Crystal; System; Method; Remark; Result
cleavage of N2O* into NO* and N* on the (111) face of iridium predosed with 2.5 Me-amd per square nanometre; 1.61 nm² cell, Me-amd: N,N'-dimethylacetamidinate; harmonic transition-state theory on optB88-vdW//rev-vdW-DF2; "the same calculation in rev-vdW-DF2 missed its lab check on clean surfaces' barriers; the barrier may be too high, as the path starts above the reactants' lowest state"; "200 °C forward rate constant, log10(k/s⁻¹) 4.8; 300 °C forward rate constant, log10(k/s⁻¹) 6.2; 400 °C forward rate constant, log10(k/s⁻¹) 7.2; log10 of the reverse rate constant in s⁻¹ at 300 °C, per site at unit coverages -2.4; log10(sr) at 300 °C, with sr the reactive sticking coefficient without blocking by the layer -0.6"
the reaction SiI3OCH(CH3)2* → CH3CH(CH3)O* + SiI3* on Si/Ti-terminated Ti5Si3(0001); -; harmonic transition-state theory on RPBE//rev-vdW-DF2; "the program warned about an electronic state; an adsorbate has partly split; it probably has a faster way to split; further bonds break past the saddle"; "200 °C forward rate constant, log10(k/s⁻¹) 7.8; 300 °C forward rate constant, log10(k/s⁻¹) 8.7; 400 °C forward rate constant, log10(k/s⁻¹) 9.4"